DFT results

| formula | symmetry | case | functional | remark | result |
|---|---|---|---|---|---|
| Ba3STe2 | I4/mmm | - | PET-OMat-S (machine-learned potential) | - | lowest ω_opt(Γ) (< 0 if imaginary) 31.92 cm-1 |
| barium gallate | P21, No. 4 | - | HSE | - | lowest ω_opt(Γ) (< 0 if imaginary) 48.56 cm-1 |
| Pt3Ni2Au | P4/mmm, No. 123 | at 10 GPa | r²SCAN | doubtful | lowest ω_opt(Γ) (< 0 if imaginary) 63.43 cm-1 |
| SrIr2O6 | P-31m, No. 162 | +1.8% shear strain between [11-20] and [1-100] | SevenNet-0 (machine-learned potential) | - | lowest ω_opt(Γ) (< 0 if imaginary) 90.91 cm-1 |
| VCu3 | Fm-3m, No. 225 | - | HSE | - | lowest ω_opt(Γ) (< 0 if imaginary) 176.3 cm-1 |
| chalcopyrite silver thioaluminate | - | -1.2% biaxial strain in the (110) plane | GGA-PBEsol | - | lowest ω_opt(Γ) (< 0 if imaginary) 30.36 cm-1 |
| Ba2HfSe4 | I4/mmm, No. 139 | - | PBEsol+D3(BJ) | - | lowest ω_opt(Γ) (< 0 if imaginary) -49.37 cm-1 |
| MgWS4 | P2/c, No. 13 | -4.5% biaxial strain in the (100) plane | LDA | - | lowest ω_opt(Γ) (< 0 if imaginary) -28.84 cm-1 |
| Ir3Au | R-3m, No. 166 | - | SevenNet-0 (machine-learned potential) | - | lowest ω_opt(Γ) (< 0 if imaginary) 36.04 cm-1 |
| VFePt2 | P4/mmm | - | GGA-PBEsol | doubtful | lowest ω_opt(Γ) (< 0 if imaginary) 92.20 cm-1 |
| BAl2As2Sb | Pm, No. 6 | - | HSE | - | lowest ω_opt(Γ) (< 0 if imaginary) 71.01 cm-1 |
| MnNi3S4 | P-43m, No. 215 | - | GGA-PBEsol | - | lowest ω_opt(Γ) (< 0 if imaginary) 121.5 cm-1 |
| MgScCuSn | F-43m, No. 216 | on the lattice of MgScPdSn | HSE | - | lowest ω_opt(Γ) (< 0 if imaginary) 85.02 cm-1 |
| L12 CoPt3 | - | - | SevenNet-0 (machine-learned potential) | - | lowest ω_opt(Γ) (< 0 if imaginary) 68.68 cm-1 |
| 2H-Si0.5Ge0.5 | - | +2.4% shear strain between [11-20] and [0001] | GFN1-xTB (tight binding) | - | lowest ω_opt(Γ) (< 0 if imaginary) 62.32 cm-1 |
| TaV2SiC4 | P3m1, No. 156 | - | PET-OMat-S (machine-learned potential) | - | lowest ω_opt(Γ) (< 0 if imaginary) 64.40 cm-1 |
| Cd2SnSiBi4 | I-42m, No. 121 | - | MACE-MPA-0 (machine-learned potential) | - | lowest ω_opt(Γ) (< 0 if imaginary) 11.58 cm-1 |
| ordered Hg0.2Zn0.8Te | I-4m2, No. 119 | +3.6% shear strain between [100] and [001] | r²SCAN | - | lowest ω_opt(Γ) (< 0 if imaginary) 23.87 cm-1 |
| Ti6SiSn2 | P-62m, No. 189 | - | GGA-PBEsol | - | lowest ω_opt(Γ) (< 0 if imaginary) 115.3 cm-1; phonon contribution to the basal-plane electrical resistivity at 300 K 96.93 micro-ohm cm; phonon-limited resistivity along the c axis at 300 K 14.90 micro-ohm cm; λe-ph 0.163; electron mean free path λ (300 K) 7.756 nm |
| Ti4GeC2S | P-6m2, No. 187 | - | GGA-PBEsol | - | lowest ω_opt(Γ) (< 0 if imaginary) 110.2 cm-1; phonon contribution to the basal-plane electrical resistivity at 300 K 24.43 micro-ohm cm; λe-ph 0.317; electron mean free path λ (300 K) 7.631 nm |
| AlW4 | I4/m, No. 87 | - | r²SCAN | - | lowest ω_opt(Γ) (< 0 if imaginary) 152.9 cm-1 |
| SnMgSe2 | P63mc, No. 186 | - | r2SCAN+rVV10 | - | lowest ω_opt(Γ) (< 0 if imaginary) 22.38 cm-1 |
| 3R-gallium monoselenide | - | - | LDA | - | lowest ω_opt(Γ) (< 0 if imaginary) 56.53 cm-1 |
| Ta2NbSi6 | C222, No. 21 | - | PET-OMat-S (machine-learned potential) | - | lowest ω_opt(Γ) (< 0 if imaginary) 113.9 cm-1 |